HSEsol run on titanium monosilicide (100) (Cmmm), t_film = 5.4 Å finished: DOS near EF (about ±0.2 eV) = 0.430 states/eV per atom
HSE12s run on Hg3Zn2Te5 (Imm2), (100) surface, 8.9 Å film finished: calculated bandgap energy = 1.74 eV
r2SCAN+SOC run on CdHgZn2Te4 (Pmm2), neutral zinc vacancy, 32-site supercell, all Δμ = 0 relative to the elemental phases (remark: doubtful: it includes the strain energy of another functional's geometry) finished: formation energy E_f = 2.03 eV
DFT (r2SCAN) run on Zn3Cd2HgTe6 (Cm) finished: conduction-band effective mass = 0.09 m0
DFT (r2SCAN) run on MoGeSi (100) (P4/nmm), t_film = 13.6 Å finished: calculated bandgap energy = 0.00 eV
HSE06+D3(BJ) run on Pt3TiTeSe7 (Cm) (remark: doubtful: it includes the strain energy of another functional's geometry) finished: formation energy = -0.58 eV/atom
r2SCAN+rVV10 run on Mo2VSe2Te4 (P3m1), bismuth substituting for selenium (site 1 of 2), sublattice concentration 1/8 (remark: doubtful: the moment doesn't fit the electron count, so bands are partly filled on this k-mesh) finished: net spin magnetisation per cell = 6 μB, largest atomic spin magnetic moment = 1.595 μB
r2SCAN+D3(BJ) run on Si4C3Ge (010) (Pmn2_1), t_film = 11.5 Å finished: calculated bandgap energy = 0.00 eV
DFT (r2SCAN) run on W7Mo (Im-3m), neutral tungsten vacancy (next to 8 W), in the tungsten-rich limit, using a cell of 32 atoms (remark: doubtful) finished: formation energy E_f = 3.70 eV
SG4 run on Au2Sn3 (0001) (P6_3/mmc), t_film = 19.7 Å (remark: doubtful) finished: DOS near EF (about ±0.2 eV) = 0.437 states/eV per atom
rMS-RPBEl run on SnTeS4, sheet finished: electron affinity χ = 4.86 eV
DFT (PBEsol) run on ZrNbMn2 (110) (P4/mmm), t_film = 4.3 Å finished: DOS near EF (about ±0.2 eV) = 1.272 states/eV per atom, near-EF spin polarization = -37.91 %, largest atomic spin magnetic moment = 1.865 μB
mBEEF run on CaBi2O4 (R-3m), sheet, 1 layer finished: IP = 4.85 eV
hybrid DFT (HSE06) run on Na2Li2CaBi2 (11-20) (R-3m), t_film = 12.3 Å finished: calculated minimum vertical band gap = 0.947 eV
hybrid DFT (HSE06) run on TbCo2B2 (I4/mmm) (remark: not the ground state) finished: net magnetization = 1.21 Bohr magnetons per atom
optB86b-vdW run on SrO2, (100) film, about 10 Å thick finished: electron affinity χ = 1.99 eV
hybrid DFT (HSE06) run on Tl2PtCl4Br2 (I4/mmm), (101) surface, 11.4 Å film finished: E_surf = 0.04 J/m^2
DFT (PBEsol) run on Ag4Mn3Te8 (R-3m), aluminum substituting for manganese, sublattice concentration 1/6 finished: substitution energy E_sub = -0.73 eV
BEEF-vdW run on AlGa2Si3P3 (Cm) (remark: doubtful) finished: conduction-band effective mass = 0.35 m0
rMS-RPBEl run on Fe2Pd9Bi (P4/mmm), silver substituting for palladium (site 4 of 4), sublattice concentration 1/18 finished: DOS near EF (about ±0.4 eV) = 0.717 states/eV per atom, near-EF spin polarization = -39.98 %, net spin magnetisation per cell = 18.14 μB, largest atomic spin magnetic moment = 3.515 μB
DFT (PBEsol) run on UPdSn (10-10) (P6_3/mmc), t_film = 4.3 Å finished: DOS near EF (about ±0.2 eV) = 1.979 states/eV per atom, near-EF spin polarization = 48.20 %, largest atomic spin magnetic moment = 2.276 μB
DFT (PBEsol) run on CaRuC (P4/nmm) finished: DOS near EF (about ±0.4 eV) = 0.465 states/eV per atom, Voigt–Reuss–Hill shear modulus = 39.14 GPa, isotropic Young's modulus in the Voigt–Reuss–Hill (VRH) scheme = 95.76 GPa, elastic stiffness c13 = 17.23 GPa, elastic stiffness c33 = 64.91 GPa, elastic stiffness c44 = 16.32 GPa
HSE03 run on SrRuRhP2 (I-4m2) finished: calculated bandgap energy = 0.00 eV
rev-vdW-DF2 run on Zr2SSe3 (Pmn21), sheet, 1 layer finished: IP = 5.97 eV